Relaxed structures from a DFT study of the reaction Si-H + HCl → Si-Cl + H2 of one molecule with one Si-H bond in hydrogenated amorphous silicon, with 10% H (modelled as H12Si108)

They can include metastable forms, forms that only their symmetry keeps from distorting, and reference structures, such as a clean host or a free molecule. Many lattices were held, and may come from another functional. Learned potentials proposed many of the starting structures, and made any amorphous part.

A cell of the film with the gas or its products, at a minimum along the reaction's path (1 Cl, 13 H and 108 Si atoms), relaxed in r2SCAN+rVV10:
122
Lattice="12.8895 0.1706 -0.2173 0.1676 13.565 -0.2378 -0.2162 -0.2357 13.3633" pbc="T T T"
Si 3.984 8.96 0.149
Si 11.49 10.645 0.229
Si 4.768 13.23 0.214
Si 6.185 6.157 0.403
Si 8.449 5.315 0.597
H 11.016 7.214 0.659
Si 9.528 7.386 0.696
Si 0.865 11.069 0.711
H 11.231 13.56 1.033
Si 3.153 3.353 1.247
Si 7.183 9.928 1.228
Si 8.546 13.324 1.238
H 1.841 4.072 1.264
Cl 11.612 4.751 1.259
Si 6.539 12.139 1.355
Si 5.666 8.174 1.543
H 11.821 3.509 1.576
Si 12.034 0.988 1.849
Si 7.111 1.821 1.755
Si 4.781 4.944 1.833
Si 2.724 9.993 1.863
Si 3.16 13.37 1.939
Si 0.94 12.821 2.216
Si 9.046 9.063 2.326
Si 8.158 3.792 2.359
Si 10.865 10.541 2.553
Si 3.365 1.85 3.049
H 10.986 6.735 3.013
Si 9.675 12.604 3.181
Si 3.529 6.156 3.338
Si 3.874 11.628 3.301
H 12.841 4.735 3.388
Si 2.49 8.195 3.432
Si 5.595 1.421 3.633
Si 6.408 4.74 3.559
Si 6.002 12.571 3.567
Si 10.725 1.072 3.767
Si 4.891 8.141 3.796
Si 9.358 2.894 4.14
Si 10.518 6.796 4.425
Si 8.608 8.166 4.44
Si 12.4 10.366 4.429
Si 0.667 12.264 4.514
Si 6.649 6.87 4.662
Si 7.978 12.027 4.745
Si 0.447 4.646 4.999
Si 2.759 4.717 5.104
Si 5.923 3.185 5.24
Si 2.729 2.31 5.267
Si 1.081 8.403 5.299
Si 2.84 12.009 5.331
Si 10.093 4.717 5.36
Si 12.159 0.698 5.495
Si 12.499 6.841 5.643
Si 7.925 2.189 5.858
Si 8.608 10.057 5.885
Si 0.509 2.542 6.042
H 11.253 4.224 6.168
Si 10.926 10.689 6.232
Si 7.577 0.05 6.68
Si 3.371 0.476 6.717
Si 6.777 6.298 6.918
Si 11.363 12.938 6.913
Si 3.328 10.403 6.957
Si 2.769 8.1 7.073
Si 5.328 4.486 7.201
Si 8.85 5.264 7.21
Si 3.287 5.648 7.18
Si 5.458 -0.046 7.721
Si 8.376 3.132 7.906
Si 12.093 7.308 7.923
Si 12.109 9.644 7.949
Si 7.368 10.078 7.944
Si 5.271 11.254 8.086
Si 9.419 13.344 8.089
Si 1.286 10.68 8.228
Si 0.829 2.882 8.35
Si 6.67 7.922 8.627
Si 0.351 12.768 8.575
Si 1.927 0.832 8.684
Si 10.173 6.244 8.824
Si 6.32 3.331 8.992
Si 2.132 4.715 9.096
Si 9.768 1.887 9.243
Si 8.945 11.319 9.306
Si 2.58 7.98 9.473
Si 11.872 2.953 9.629
Si 5.522 1.2 9.718
Si 0.799 6.52 9.749
Si 11.095 10.434 9.915
Si 8.269 6.922 9.986
Si 4.86 7.614 10.125
Si 4.337 11.006 10.247
Si 2.198 10.102 10.26
Si 12.312 12.431 10.444
Si 7.21 4.855 10.539
Si 3.296 0.988 10.642
H 12.548 2.113 10.672
Si 10.913 4.922 10.656
Si 3.339 4.566 11.243
Si 9.003 1.774 11.422
Si 12.297 6.747 11.446
Si 8.07 11.856 11.4
Si 6.975 0.519 11.476
Si 5.318 5.769 11.489
Si 5.089 9.362 11.639
Si 3.406 12.585 11.605
Si 11.033 8.864 11.72
Si 8.967 4.095 11.902
Si 8.828 8.107 11.939
Si 1.305 11.523 11.922
Si 10.811 0.346 11.963
H 2.374 5.329 12.105
Si 7.27 9.813 12.29
Si 3.623 2.54 12.401
H 12.513 2.997 12.836
H 0.144 6.292 12.931
Si 9.837 12.299 12.92
H 2.831 7.648 13.05
H 0.918 0.807 13.084
Si 12.443 1.548 13.108
Si 5.58 1.386 13.189

A cell of the film with the gas or its products, at a minimum along the reaction's path (1 Cl, 13 H and 108 Si atoms), relaxed in r2SCAN+rVV10:
122
Lattice="12.8895 0.1706 -0.2173 0.1676 13.565 -0.2378 -0.2162 -0.2357 13.3633" pbc="T T T"
H 11.983 3.43 -0.218
Si 12.373 1.997 -0.118
Si 3.986 8.893 0.153
Si 11.487 10.589 0.23
Si 4.768 13.158 0.21
Si 6.193 6.085 0.4
Si 8.455 5.221 0.588
H 11.024 7.02 0.629
Si 9.553 7.274 0.686
Si 0.862 11.016 0.72
H 11.262 13.374 1.069
Si 3.171 3.287 1.221
H 1.877 4.025 1.196
Si 7.194 9.85 1.223
Si 8.537 13.248 1.246
Si 6.535 12.06 1.356
Si 5.672 8.103 1.54
Si 7.107 1.744 1.75
Si 4.792 4.873 1.825
H 0.239 7.894 1.776
Si 11.963 0.905 1.869
Si 2.727 9.937 1.863
Si 3.156 13.313 1.927
H 12.736 7.566 1.957
Si 0.93 12.792 2.196
Si 9.06 8.968 2.31
Si 8.167 3.707 2.358
Si 10.858 10.469 2.551
Cl 12.631 4.461 2.786
Si 3.359 1.791 3.034
H 10.874 6.627 2.967
Si 9.651 12.515 3.195
Si 3.527 6.094 3.316
Si 3.861 11.575 3.298
Si 2.514 8.143 3.438
Si 5.585 1.355 3.624
Si 6.418 4.674 3.551
Si 5.988 12.502 3.565
Si 10.689 0.974 3.783
Si 4.901 8.057 3.794
Si 9.344 2.806 4.149
Si 10.475 6.714 4.4
Si 8.597 8.107 4.436
Si 12.394 10.304 4.42
Si 0.655 12.207 4.493
Si 6.655 6.799 4.662
Si 7.955 11.949 4.75
Si 0.44 4.551 4.969
Si 2.754 4.648 5.072
Si 5.914 3.122 5.231
Si 2.713 2.241 5.252
Si 1.073 8.337 5.286
Si 2.822 11.949 5.325
Si 10.063 4.642 5.357
Si 12.14 0.618 5.498
Si 12.476 6.773 5.585
Si 7.904 2.117 5.861
Si 8.602 9.988 5.89
Si 0.491 2.459 6.043
H 11.246 4.171 6.146
Si 10.924 10.623 6.231
Si 7.73 13.543 6.442
Si 3.356 0.413 6.709
Si 6.76 6.228 6.917
Si 11.358 12.867 6.924
Si 3.312 10.343 6.954
Si 2.748 8.04 7.069
Si 5.305 4.417 7.187
Si 8.83 5.189 7.209
Si 3.257 5.585 7.157
Si 5.609 13.45 7.477
Si 8.361 3.058 7.909
Si 12.082 7.238 7.887
Si 7.359 10.011 7.944
Si 12.107 9.582 7.95
Si 5.258 11.186 8.084
Si 9.408 13.274 8.087
Si 1.277 10.623 8.236
Si 0.81 2.82 8.353
Si 6.654 7.858 8.624
Si 0.338 12.709 8.592
Si 1.914 0.769 8.678
Si 10.157 6.189 8.801
Si 6.301 3.263 8.986
Si 2.124 4.65 9.087
Si 9.762 1.815 9.242
Si 8.941 11.25 9.307
Si 2.562 7.918 9.473
Si 11.859 2.899 9.643
Si 5.505 1.13 9.709
Si 0.781 6.451 9.728
Si 11.099 10.387 9.926
Si 8.261 6.863 9.975
Si 4.845 7.549 10.122
Si 4.33 10.939 10.249
Si 2.188 10.042 10.267
Si 7.2 4.794 10.525
Si 12.31 12.405 10.474
Si 3.284 0.92 10.633
Si 10.885 4.869 10.63
H 12.534 2.117 10.732
Si 3.34 4.496 11.233
Si 8.97 1.695 11.404
Si 12.282 6.674 11.429
Si 8.073 11.782 11.401
Si 6.957 0.434 11.458
Si 5.314 5.706 11.485
Si 5.088 9.295 11.639
Si 3.4 12.522 11.604
Si 11.037 8.802 11.723
Si 8.953 4.015 11.882
Si 8.837 8.025 11.938
Si 1.3 11.469 11.933
Si 10.799 0.325 11.997
H 2.368 5.25 12.095
Si 7.274 9.732 12.285
Si 3.636 2.467 12.386
H 0.134 6.184 12.901
Si 9.832 12.25 12.927
H 0.723 1.457 13.147
H 2.825 7.585 13.057
Si 5.585 1.309 13.178

A cell of the film after the reaction, with the volatile product taken out (1 Cl, 11 H and 108 Si atoms), relaxed in r2SCAN+rVV10:
120
Lattice="12.8895 0.1706 -0.2173 0.1676 13.565 -0.2378 -0.2162 -0.2357 13.3633" pbc="T T T"
H 11.984 3.431 -0.218
Si 12.374 1.998 -0.119
Si 3.984 8.894 0.147
Si 11.484 10.59 0.228
Si 4.766 13.162 0.209
Si 6.203 6.093 0.403
Si 8.471 5.232 0.594
H 11.056 7.064 0.669
Si 9.575 7.285 0.699
Si 0.857 11.016 0.716
H 11.26 13.375 1.069
Si 3.173 3.288 1.221
H 1.88 4.028 1.198
Si 7.19 9.855 1.224
Si 8.537 13.251 1.244
Si 6.535 12.064 1.354
Si 5.667 8.109 1.541
Si 7.109 1.749 1.75
Si 4.799 4.872 1.822
Si 11.963 0.907 1.868
Si 2.718 9.932 1.856
Si 3.155 13.31 1.926
Si 0.929 12.791 2.194
Si 9.053 8.975 2.316
Si 8.168 3.713 2.358
Si 10.855 10.47 2.551
Cl 12.635 4.47 2.785
Si 3.358 1.79 3.032
H 10.881 6.636 2.973
Si 9.65 12.518 3.194
Si 3.529 6.09 3.309
Si 3.859 11.568 3.294
Si 2.483 8.127 3.416
Si 5.585 1.356 3.624
Si 6.416 4.676 3.554
Si 5.986 12.503 3.563
Si 10.688 0.977 3.783
Si 4.882 8.077 3.792
Si 9.342 2.809 4.151
Si 10.468 6.715 4.401
Si 8.586 8.108 4.438
Si 12.393 10.305 4.419
Si 0.654 12.208 4.492
Si 6.635 6.805 4.661
Si 7.953 11.951 4.75
Si 0.437 4.556 4.969
Si 2.752 4.648 5.07
Si 2.712 2.242 5.25
Si 5.912 3.123 5.232
Si 1.067 8.335 5.28
Si 2.821 11.95 5.322
Si 10.061 4.644 5.359
Si 12.139 0.62 5.496
Si 12.468 6.775 5.588
Si 7.902 2.12 5.863
Si 8.598 9.99 5.89
Si 0.491 2.462 6.041
H 11.243 4.174 6.15
Si 10.921 10.623 6.229
Si 7.561 -0.02 6.68
Si 3.356 0.414 6.707
Si 6.756 6.233 6.917
Si 11.356 12.868 6.922
Si 3.31 10.343 6.95
Si 2.748 8.04 7.065
Si 5.305 4.418 7.189
Si 8.828 5.195 7.209
Si 3.256 5.586 7.155
Si 5.608 13.451 7.476
Si 8.36 3.063 7.909
Si 12.081 7.24 7.891
Si 12.106 9.584 7.949
Si 7.357 10.013 7.945
Si 5.256 11.187 8.083
Si 9.407 13.278 8.087
Si 1.277 10.625 8.234
Si 0.81 2.823 8.352
Si 6.656 7.859 8.628
Si 0.338 12.711 8.589
Si 1.913 0.771 8.676
Si 10.157 6.19 8.804
Si 6.3 3.265 8.989
Si 2.125 4.652 9.086
Si 9.762 1.819 9.241
Si 8.94 11.253 9.306
Si 2.564 7.92 9.47
Si 11.861 2.901 9.643
Si 5.504 1.131 9.708
Si 0.784 6.454 9.73
Si 11.098 10.391 9.923
Si 8.262 6.863 9.981
Si 4.847 7.551 10.123
Si 4.33 10.941 10.248
Si 2.188 10.043 10.265
Si 7.2 4.795 10.53
Si 12.31 12.408 10.472
Si 3.283 0.922 10.632
Si 10.889 4.871 10.634
H 12.535 2.118 10.73
Si 3.342 4.499 11.233
Si 8.97 1.698 11.405
Si 12.285 6.681 11.432
Si 8.073 11.783 11.401
Si 6.957 0.436 11.458
Si 5.316 5.71 11.49
Si 5.09 9.298 11.637
Si 3.399 12.524 11.603
Si 11.037 8.807 11.719
Si 8.956 4.018 11.886
Si 8.842 8.024 11.945
Si 1.298 11.469 11.931
Si 10.8 0.327 11.996
H 2.367 5.25 12.094
Si 7.277 9.732 12.287
Si 3.638 2.47 12.384
H 0.134 6.202 12.911
Si 9.832 12.252 12.926
H 2.831 7.582 13.046
H 0.724 1.457 13.147
Si 5.586 1.312 13.177

A cell of the film with the gas or its products, at a minimum along the reaction's path (1 Cl, 13 H and 108 Si atoms), relaxed in r2SCAN+rVV10:
122
Lattice="12.8895 0.1706 -0.2173 0.1676 13.565 -0.2378 -0.2162 -0.2357 13.3633" pbc="T T T"
H 0.807 1.693 0.007
Si 12.229 1.967 0.034
H 11.755 3.374 0.049
Si 3.984 8.949 0.118
Si 11.467 10.638 0.194
Si 4.75 13.231 0.184
Si 6.224 6.151 0.367
Si 8.484 5.277 0.552
H 11.055 7.138 0.608
Si 9.572 7.34 0.643
Si 0.849 11.046 0.691
H 11.198 13.228 1.119
Si 7.189 9.912 1.191
Si 8.515 13.29 1.232
Si 3.193 3.358 1.252
H 1.896 4.09 1.337
Si 6.507 12.115 1.325
Si 5.673 8.164 1.506
Si 7.115 1.797 1.737
Si 4.823 4.944 1.8
Si 2.716 9.977 1.826
Si 11.86 0.783 1.928
Si 3.129 13.372 1.895
Si 0.924 12.796 2.198
Si 8.188 3.763 2.331
Si 9.053 9.015 2.276
Si 10.846 10.512 2.525
H 10.911 6.564 2.937
Si 3.37 1.83 3.023
H 12.772 4.685 3.227
Si 9.599 12.526 3.191
Si 3.556 6.156 3.292
Si 3.83 11.627 3.266
Si 2.494 8.181 3.386
Si 6.435 4.733 3.522
Si 5.957 12.539 3.536
Si 5.59 1.395 3.604
Si 10.622 0.968 3.832
Si 4.9 8.166 3.761
Si 9.348 2.861 4.137
Si 10.493 6.728 4.362
Si 8.606 8.133 4.396
Si 12.381 10.349 4.395
Si 0.647 12.244 4.495
Si 6.635 6.864 4.619
Si 7.904 11.959 4.726
Si 0.403 4.611 4.845
Si 2.717 4.707 5.024
Si 2.712 2.302 5.229
Si 5.883 3.188 5.191
Si 1.071 8.394 5.243
Si 2.816 12.008 5.308
Si 10.083 4.676 5.368
Si 12.143 0.667 5.49
Si 12.494 6.815 5.537
Si 7.864 2.169 5.811
Si 8.598 10.016 5.864
Si 0.481 2.537 5.968
H 11.225 4.213 6.218
Si 10.913 10.681 6.204
Si 7.525 0.025 6.624
Si 3.336 0.48 6.694
Si 6.727 6.306 6.876
Si 3.307 10.409 6.933
Si 11.352 12.923 6.914
Si 2.743 8.108 7.032
Si 5.27 4.498 7.146
Si 3.222 5.652 7.107
Si 8.789 5.257 7.166
Si 5.421 -0.042 7.696
Si 12.095 7.297 7.833
Si 8.276 3.132 7.853
Si 12.103 9.643 7.918
Si 7.346 10.072 7.91
Si 9.368 13.317 8.023
Si 5.251 11.256 8.06
Si 1.268 10.697 8.214
Si 0.793 2.906 8.288
Si 6.635 7.932 8.586
Si 0.323 12.78 8.591
Si 1.886 0.855 8.665
Si 10.143 6.283 8.718
Si 6.243 3.354 8.958
Si 2.13 4.732 9.065
Si 9.654 1.864 9.156
Si 8.916 11.315 9.272
Si 11.719 2.978 9.438
Si 2.563 7.991 9.437
Si 5.478 1.211 9.69
Si 0.782 6.531 9.695
Si 8.272 6.956 9.912
Si 11.078 10.466 9.882
Si 4.847 7.629 10.095
Si 2.186 10.112 10.24
Si 4.319 11.028 10.225
Si 7.259 4.875 10.447
H 12.295 2.075 10.531
Si 10.852 4.954 10.543
Si 12.298 12.468 10.472
Si 3.263 1.036 10.629
Si 3.469 4.616 11.18
Si 6.935 0.509 11.436
Si 8.958 1.755 11.353
Si 5.424 5.8 11.434
Si 12.242 6.781 11.364
Si 8.041 11.848 11.364
H 0.163 2.804 11.459
Si 5.071 9.376 11.609
Si 3.379 12.616 11.575
Si 11.009 8.888 11.667
Si 8.967 4.076 11.834
Si 8.822 8.093 11.897
Si 1.294 11.529 11.915
Si 10.756 0.367 11.989
H 2.64 5.555 12.007
Cl 0.806 3.793 12.068
Si 7.257 9.795 12.252
Si 3.653 2.592 12.39
H 0.054 6.354 12.87
Si 9.789 12.288 12.903
H 2.822 7.645 13.018
Si 5.58 1.382 13.172

A cell of the film with the gas or its products, at a minimum along the reaction's path (1 Cl, 13 H and 108 Si atoms), relaxed in r2SCAN+rVV10:
122
Lattice="12.8895 0.1706 -0.2173 0.1676 13.565 -0.2378 -0.2162 -0.2357 13.3633" pbc="T T T"
H 1.15 0.825 0.105
H 12.496 3.487 0.051
Si 3.986 8.981 0.073
Si 4.778 13.243 0.133
Si 11.486 10.696 0.167
Si 11.569 2.353 0.261
Si 6.187 6.175 0.314
Si 8.445 5.312 0.496
H 11.043 7.123 0.568
Si 9.564 7.358 0.599
H 10.255 2.931 0.682
Si 0.87 11.102 0.656
Si 3.181 3.366 1.143
H 11.301 13.364 1.087
H 1.861 4.067 1.154
Si 7.199 9.929 1.153
Si 8.535 13.322 1.206
Si 6.534 12.136 1.288
Si 5.669 8.187 1.458
Si 7.129 1.827 1.688
Si 4.793 4.961 1.747
Si 2.727 10.009 1.79
Si 11.97 0.895 1.947
Si 3.201 13.364 1.884
Si 9.066 9.039 2.236
Si 0.985 12.848 2.16
Si 8.189 3.797 2.283
Si 10.859 10.541 2.489
Si 3.391 1.863 2.946
H 10.933 6.614 2.899
H 12.809 4.792 3.161
Si 3.529 6.171 3.243
Si 3.878 11.617 3.248
Si 9.618 12.551 3.159
Si 2.494 8.212 3.352
Si 6.423 4.751 3.469
Si 5.989 12.568 3.502
Si 5.607 1.427 3.553
Si 4.892 8.154 3.709
Si 10.645 0.976 3.805
Si 9.369 2.88 4.08
Si 10.5 6.759 4.322
Si 8.611 8.159 4.356
Si 12.393 10.382 4.363
Si 0.659 12.278 4.449
Si 6.643 6.88 4.576
Si 7.933 11.99 4.7
Si 0.409 4.664 4.794
Si 2.724 4.732 4.99
Si 2.721 2.323 5.147
Si 5.914 3.204 5.149
Si 1.075 8.424 5.214
Si 10.096 4.701 5.314
Si 2.829 12.024 5.262
Si 12.15 0.683 5.468
Si 12.49 6.853 5.517
Si 7.904 2.205 5.781
Si 8.611 10.04 5.832
Si 0.483 2.559 5.855
H 11.235 4.241 6.169
Si 10.926 10.71 6.175
Si 7.56 0.06 6.596
Si 3.346 0.503 6.622
Si 6.738 6.319 6.834
Si 3.308 10.438 6.904
Si 11.373 12.944 6.898
Si 2.747 8.132 7
Si 5.293 4.5 7.104
Si 8.81 5.286 7.12
Si 3.249 5.673 7.072
Si 5.438 -0.022 7.628
Si 8.377 3.147 7.826
Si 12.082 7.351 7.816
Si 12.115 9.7 7.905
Si 7.361 10.096 7.882
Si 5.264 11.282 8.014
Si 9.399 13.36 8.011
Si 0.801 2.943 8.153
Si 1.278 10.744 8.193
Si 6.624 7.953 8.542
Si 1.902 0.89 8.577
Si 0.334 12.829 8.579
Si 10.122 6.337 8.69
Si 6.307 3.351 8.896
Si 2.113 4.741 8.992
Si 9.787 1.896 9.156
Si 8.941 11.346 9.248
Si 2.548 8.008 9.402
Si 11.85 3.121 9.454
Si 5.505 1.218 9.618
Si 0.772 6.537 9.655
Si 8.236 6.977 9.891
Si 11.116 10.539 9.887
Si 4.827 7.645 10.048
Si 2.19 10.131 10.21
Si 4.334 11.031 10.178
Si 7.177 4.904 10.425
Si 3.297 1.027 10.529
Si 10.83 5.015 10.516
Si 12.323 12.577 10.493
Si 3.33 4.581 11.143
Cl 0.274 2.254 11.189
Si 8.93 1.791 11.281
Si 12.267 6.778 11.346
Si 8.064 11.877 11.337
Si 6.937 0.517 11.371
Si 5.294 5.799 11.402
Si 3.41 12.628 11.517
Si 5.09 9.388 11.565
Si 11.041 8.919 11.651
Si 8.916 4.108 11.776
Si 8.844 8.126 11.855
Si 1.322 11.564 11.877
Si 10.748 0.495 12.023
H 2.349 5.323 12.003
Si 7.275 9.822 12.216
Si 3.667 2.562 12.301
H 0.095 6.262 12.826
Si 9.808 12.352 12.873
H 2.832 7.671 12.97
Si 5.6 1.397 13.114
H 1.452 1.104 13.289

A cell of the film after the reaction, with the volatile product taken out (1 Cl, 11 H and 108 Si atoms), relaxed in r2SCAN+rVV10:
120
Lattice="12.8895 0.1706 -0.2173 0.1676 13.565 -0.2378 -0.2162 -0.2357 13.3633" pbc="T T T"
H 12.241 3.607 -0.021
Si 3.985 8.978 0.072
Si 4.791 13.245 0.129
Si 11.486 2.357 0.231
Si 11.486 10.697 0.164
Si 6.183 6.168 0.317
Si 8.443 5.31 0.5
H 11.044 7.118 0.566
Si 9.566 7.356 0.598
Si 0.869 11.099 0.648
H 10.132 2.771 0.722
Si 3.157 3.355 1.149
Si 7.2 9.925 1.149
H 11.32 13.425 1.072
H 1.84 4.064 1.168
Si 8.538 13.324 1.203
Si 6.541 12.134 1.29
Si 5.669 8.185 1.458
Si 7.126 1.825 1.687
Si 4.782 4.949 1.744
Si 2.724 10.007 1.788
Si 12.014 0.945 1.922
Si 3.208 13.379 1.865
Si 0.995 12.864 2.125
Si 9.069 9.04 2.232
Si 8.188 3.794 2.282
Si 10.862 10.545 2.485
H 10.949 6.625 2.899
Si 3.386 1.866 2.959
H 12.807 4.775 3.186
Si 3.539 6.173 3.249
Si 3.876 11.627 3.234
Si 9.636 12.565 3.15
Si 2.492 8.209 3.35
Si 6.419 4.747 3.465
Si 5.993 12.568 3.502
Si 5.607 1.428 3.555
Si 4.896 8.162 3.711
Si 10.673 0.993 3.782
Si 9.375 2.88 4.075
Si 10.507 6.764 4.319
Si 8.613 8.159 4.35
Si 12.401 10.391 4.354
Si 0.664 12.293 4.425
Si 6.644 6.878 4.571
Si 7.946 11.999 4.694
Si 0.416 4.665 4.814
Si 2.731 4.735 4.998
Si 2.719 2.327 5.162
Si 5.924 3.204 5.153
Si 1.078 8.428 5.213
Si 10.098 4.704 5.305
Si 2.828 12.03 5.252
Si 12.156 0.69 5.463
Si 12.492 6.858 5.522
Si 7.916 2.204 5.78
Si 8.616 10.042 5.823
Si 0.484 2.565 5.889
H 11.238 4.239 6.158
Si 10.933 10.709 6.167
Si 7.567 0.061 6.597
Si 3.35 0.501 6.623
Si 6.748 6.319 6.831
Si 3.308 10.44 6.894
Si 11.376 12.944 6.887
Si 2.749 8.134 7.001
Si 5.304 4.5 7.107
Si 8.821 5.286 7.117
Si 3.259 5.672 7.081
Si 5.443 -0.024 7.627
Si 8.398 3.146 7.823
Si 12.086 7.349 7.821
Si 12.116 9.698 7.903
Si 7.365 10.096 7.875
Si 5.265 11.279 8.01
Si 9.406 13.36 8.011
Si 0.812 2.935 8.192
Si 1.279 10.744 8.186
Si 6.636 7.95 8.542
Si 1.911 0.88 8.583
Si 0.333 12.827 8.573
Si 10.139 6.314 8.699
Si 6.324 3.347 8.894
Si 2.122 4.742 9.005
Si 9.804 1.893 9.161
Si 8.942 11.345 9.245
Si 2.552 8.014 9.405
Si 11.882 3.092 9.52
Si 5.507 1.219 9.613
Si 0.778 6.54 9.659
Si 8.248 6.969 9.89
Si 11.116 10.537 9.884
Si 4.833 7.642 10.045
Si 2.19 10.14 10.207
Si 4.335 11.032 10.176
Si 7.183 4.902 10.428
Si 3.304 1.026 10.53
Si 10.845 5.003 10.538
Si 12.319 12.576 10.485
Si 3.33 4.579 11.157
Si 8.915 1.788 11.27
Cl 0.309 2.209 11.269
Si 8.057 11.872 11.332
Si 6.928 0.513 11.368
Si 5.298 5.797 11.403
Si 12.273 6.782 11.354
Si 3.415 12.631 11.52
Si 5.087 9.385 11.563
Si 11.041 8.919 11.651
Si 8.917 4.103 11.782
Si 8.846 8.122 11.854
Si 1.319 11.575 11.877
Si 10.725 0.48 12.003
H 2.354 5.331 12.015
Si 7.272 9.816 12.211
Si 3.648 2.552 12.31
H 0.105 6.276 12.834
Si 9.799 12.343 12.867
H 2.831 7.668 12.97
Si 5.598 1.403 13.113

A cell of the film after the reaction, with the volatile product taken out (1 Cl, 11 H and 108 Si atoms), relaxed in r2SCAN+rVV10:
120
Lattice="12.8895 0.1706 -0.2173 0.1676 13.565 -0.2378 -0.2162 -0.2357 13.3633" pbc="T T T"
Si 12.306 2.077 0.047
H 11.905 3.508 0.013
Si 3.959 8.992 0.083
Si 4.724 13.266 0.139
H 0.898 1.746 0.212
Si 11.457 10.681 0.176
Si 6.174 6.188 0.334
Si 8.444 5.327 0.525
H 11.024 7.163 0.591
Si 9.542 7.383 0.622
Si 0.83 11.11 0.663
Si 3.141 3.393 1.149
H 11.166 13.362 1.094
H 1.839 4.126 1.165
Si 7.164 9.949 1.164
Si 8.496 13.326 1.196
Si 6.485 12.155 1.289
Si 5.642 8.203 1.474
Si 7.096 1.837 1.698
Si 4.77 4.973 1.756
Si 2.69 10.027 1.79
Si 11.83 0.899 1.934
Si 3.099 13.418 1.853
Si 0.88 12.867 2.164
Si 8.157 3.805 2.302
Si 9.028 9.059 2.254
Si 10.826 10.552 2.501
Si 3.353 1.889 2.949
H 10.882 6.611 2.909
H 12.792 4.811 3.15
Si 3.807 11.675 3.222
Si 9.567 12.56 3.161
Si 3.512 6.193 3.251
Si 2.466 8.23 3.355
Si 6.391 4.763 3.486
Si 5.935 12.588 3.501
Si 5.568 1.443 3.559
Si 4.866 8.179 3.725
Si 10.574 0.999 3.824
Si 9.316 2.902 4.116
Si 10.463 6.771 4.334
Si 8.576 8.172 4.37
Si 12.359 10.391 4.371
Si 0.624 12.286 4.456
Si 6.609 6.893 4.592
Si 7.881 12.002 4.704
Si 0.385 4.677 4.785
Si 2.699 4.75 4.993
Si 2.698 2.341 5.153
Si 5.877 3.214 5.168
Si 1.046 8.435 5.216
Si 10.065 4.717 5.34
Si 2.796 12.044 5.265
Si 12.116 0.699 5.456
Si 12.462 6.861 5.513
Si 7.863 2.219 5.82
Si 0.456 2.571 5.842
Si 8.571 10.055 5.84
H 11.211 4.252 6.183
Si 10.889 10.725 6.177
Si 7.53 0.066 6.613
Si 3.323 0.519 6.63
Si 6.707 6.327 6.849
Si 3.287 10.448 6.898
Si 11.343 12.963 6.893
Si 2.721 8.145 7.004
Si 5.26 4.51 7.123
Si 8.777 5.292 7.145
Si 3.219 5.687 7.077
Si 5.412 -0.011 7.65
Si 12.055 7.357 7.81
Si 8.343 3.157 7.869
Si 12.089 9.701 7.893
Si 7.327 10.104 7.892
Si 5.233 11.291 8.025
Si 9.375 13.368 8.025
Si 0.771 2.96 8.137
Si 1.257 10.745 8.185
Si 1.878 0.909 8.582
Si 6.59 7.96 8.557
Si 0.319 12.831 8.557
Si 10.085 6.372 8.695
Si 6.27 3.367 8.924
Si 2.085 4.753 8.995
Si 9.753 1.896 9.205
Si 8.914 11.346 9.251
Si 11.799 3.163 9.413
Si 2.524 8.019 9.408
Si 5.499 1.227 9.645
Si 0.746 6.55 9.653
Si 8.201 6.987 9.91
Si 11.082 10.513 9.872
Si 4.801 7.653 10.066
Si 2.16 10.142 10.212
Si 4.302 11.042 10.187
Si 12.292 12.535 10.446
Si 3.278 1.037 10.538
Si 7.16 4.905 10.457
Si 10.8 5.045 10.507
Cl 0.283 2.384 11.144
Si 3.306 4.591 11.149
Si 12.245 6.787 11.347
Si 8.051 11.89 11.343
Si 6.951 0.547 11.407
Si 8.98 1.804 11.376
Si 5.275 5.807 11.424
Si 3.367 12.64 11.521
Si 5.065 9.402 11.577
Si 11.012 8.915 11.655
Si 8.924 4.131 11.805
Si 8.813 8.135 11.872
Si 1.278 11.574 11.879
Si 10.805 0.441 12.025
H 2.323 5.342 12
Si 7.25 9.839 12.228
Si 3.622 2.57 12.313
H 0.07 6.263 12.826
Si 9.801 12.341 12.88
H 2.808 7.681 12.978
Si 5.565 1.413 13.124
